DFT results

[PBE] ScTi3Ru4 in Im-3m (remark: doubtful: it includes the strain energy of another functional's geometry): ΔH_mix relative to ScRu (Pm-3m) and TiRu (Pm-3m) = -8.210 meV/atom